Simulation summary

formula  space group  system  theory  remark  result
Ag2SbAlTe4  I-4  Pb substituting for Ag (site 2 of 2), 1 in 10  SCAN+rVV10  doubtful: it includes the strain energy of another functional's geometry  energy of substitution 0.82 eV
TiTaO4  P21/c  -  PBEsol  -  DOS within ~0.4 eV of EF 0.531 states/eV per atom; spin polarization near the Fermi level 34.14 %; Voigt–Reuss–Hill shear modulus 96.04 GPa; E_Hill 252.0 GPa; maximum atom-resolved spin moment 0.400 Bohr magnetons; Poisson's ratio (Voigt–Reuss–Hill average) 0.312
CuZn3Ga  Cmcm  (100) surface, 8.6 Å film  rev-vdW-DF2  doubtful  DOS within ~0.2 eV of EF 0.334 states/eV per atom
SnGeTe3  Ima2  (010) surface plane, 6.3 Å thick  PBEsol  -  surface energy per unit area 0.16 J/m2
HfWSi  Pnma  rhenium on the tungsten site (Re_W), 1 in every 8 substituted  HSE06  -  energy of substitution -0.03 eV
Ta2Pt2Se5Te3  P3m1  neutral interstitial lithium atom (Li_i), 36-atom supercell, referenced to the pure elements  HSE06+D3(BJ)  doubtful: it includes the strain energy of another functional's geometry  E_f -1.59 eV
MnFe4Ni5  P4/m  (110) surface, 15.6 Å film  r2SCAN  -  DOS within ~0.2 eV of EF 0.615 states/eV per atom; spin polarization near the Fermi level -51.53 %; maximum atom-resolved spin moment 3.677 Bohr magnetons
MgSc2O  R3m  (11-20) surface plane, 4.8 Å thick  r2SCAN+D3(BJ)  -  surface energy per unit area 1.43 J/m2
FrAgS  Cmcm  (010) surface plane, 13.7 Å thick  PBEsol  -  VBM depth below vacuum 3.52 eV
La4RuIr  Cmmm  (100) surface plane, 18.8 Å thick  HSE06  doubtful: it includes the strain energy of another functional's geometry  surface energy per unit area 0.69 J/m2
BaPb2C2O6F2  R-3m  atomically thin sheet, 2L  BEEF-vdW  -  electron affinity (EA) 1.89 eV
MnAuZn6  P4/mmm  -  SevenNet-0 (machine-learned potential)  doubtful: it relaxed to a cell whose proportions differ from the given one's by over 8%  K0 89 GPa